| crystal | space group | system | functional | result | measured |
|---|---|---|---|---|---|
| Pd3Se2 | Cmcm, orthorhombic | - | r²SCAN | density 9.20 g/cm³; energy above competing phases 76 meV/atom; cohesive energy 3.72 eV/atom; states at Fermi level 0.54 per eV per atom | - |
| Mg3HgTe4 | P-43m, cubic | - | r2SCAN+rVV10 | density 4.83 g/cm³; energy above competing phases 10 meV/atom; cohesive energy 2.83 eV/atom | - |
| LuPt2B | P6222, hexagonal | - | r²SCAN | density 15.17 g/cm³; energy above competing phases -77 meV/atom; cohesive energy 6.55 eV/atom; states at Fermi level 0.19 per eV per atom | - |
| Sc3Au5 | P4/mmm, tetragonal | - | r²SCAN | density 12.50 g/cm³; energy above competing phases 9 meV/atom; cohesive energy 4.51 eV/atom; states at Fermi level 0.45 per eV per atom | - |
| BaSr(O2)2 | Cmmm, orthorhombic | - | r2SCAN+rVV10 | density 5.28 g/cm³; energy above competing phases 35 meV/atom; cohesive energy 4.73 eV/atom | - |
| Ti6N | P-31m, trigonal | no spin | r²SCAN | density 4.65 g/cm³; cohesive energy 5.30 eV/atom; states at Fermi level 0.753 per eV per atom | - |
| Tl2Pb2Se3 | C2/m | - | r2SCAN+rVV10 | density 8.29 g/cm³; energy above competing phases 32 meV/atom; cohesive energy 3.25 eV/atom | - |
| Hf2Te | C2/m, monoclinic | - | r2SCAN+rVV10 | density 11.32 g/cm³; energy above competing phases 10 meV/atom; cohesive energy 5.87 eV/atom; states at Fermi level 0.61 per eV per atom | - |
| Sc3SbTe2 | R-3m, rhombohedral | - | r2SCAN+rVV10 | density 5.60 g/cm³; energy above competing phases -1 meV/atom; cohesive energy 4.72 eV/atom; states at Fermi level 0.50 per eV per atom | - |
| marcasite FeTe2 | - | - | r2SCAN+rVV10 | density 8.23 g/cm³; cohesive energy 3.41 eV/atom | density 8.094 g/cm³ (300 K), cohesive energy 3.02 eV per atom (atomization enthalpy at 298 K, from formation enthalpy) |
| hexagonal diamond Si | - | - | r2SCAN+rVV10 | density 2.33 g/cm³; energy above competing phases 13 meV/atom; cohesive energy 4.81 eV/atom | Si (Fd-3m): density 2.33 g/cm³ (bulk), cohesive energy 450 kJ/mol (enthalpy of sublimation) |
| Mn6Fe7 | R-3m, rhombohedral | - | r²SCAN | density 7.17 g/cm³; energy above competing phases 35 meV/atom; cohesive energy 3.97 eV/atom; states at Fermi level 0.52 per eV per atom | - |
| Zr8ON2 | C2/m, monoclinic | - | r²SCAN | density 6.66 g/cm³; energy above competing phases 10 meV/atom; cohesive energy 6.57 eV/atom; states at Fermi level 0.58 per eV per atom | - |
| Hf36In18CN18 | Cm | no spin | r²SCAN | density 11.92 g/cm³; cohesive energy 6.13 eV/atom; states at Fermi level 0.328 per eV per atom | - |
| Ba2DyBiO6 | Fm-3m | - | r²SCAN | density 7.73 g/cm³; energy above competing phases 7 meV/atom | - |
| Hf3Te4 | P63/m | - | r²SCAN | density 8.48 g/cm³; energy above competing phases 13 meV/atom; cohesive energy 4.90 eV/atom; states at Fermi level 0.32 per eV per atom | - |